SevenNet-l3i5 (machine-learned potential) predicts that CoF2 (space group P42/mnm) has a shear modulus (Hill average) of 25.60 GPa, a Young's modulus (Hill average) of 70.41 GPa, a Poisson's ratio (Hill average) of 0.375, a longitudinal speed of sound in a polycrystal of 5.382 km/s, a transverse speed of sound in a polycrystal of 2.408 km/s and an elastic Debye temperature of 351.8 K. In the lab, it shows a shear modulus of 39.22 GPa (rutile, 298 K, Hill average from single-crystal elastic constants, resonance), a Poisson's ratio of 0.347 (rutile, 298 K, Hill average from single-crystal elastic constants, ultrasonic pulse), a longitudinal speed of sound of 5.44 km/s (rutile, polycrystal), a transverse speed of sound of 2.92 km/s (rutile, polycrystal) and a Debye temperature of 422.5 K (rutile, 298 K, from elastic constants, from Hill average sound velocities at room temperature, ultrasonic pulse). GGA-PBE predicts that ordered Sn0.25Ge0.75Se (space group #2) has an electron effective mass of 0.20 electron masses. LDA gives Mg2Zn2S3Se (space group #156) a computed smallest direct gap of 1.648 eV. HSE06@PBE predicts that ordered Hf0.75Zr0.25S2 (space group #12) ([001] axis strained uniaxially by +2%) has a computed band gap of 1.71 eV. SevenNet-0 (machine-learned potential) predicts that HfZr2SiO8 (space group #115) has a volume of 10.9 Å³ per atom. r²SCAN predicts that PbZrO2Se (space group #123) (at 20 GPa) (remark: doubtful: the cells may differ in a second way, such as a distortion that only some of them made, so their differences needn't come from the stated change) has an electron effective mass of 0.20 electron masses. MACE-MPA-0 (machine-learned potential) predicts that TaNb2C3 (space group #71) has a bulk modulus of 351 GPa. GGA-PBEsol gives Pt3Ni5Ge3Si5 (space group #6) a computed band gap of 0.00 eV.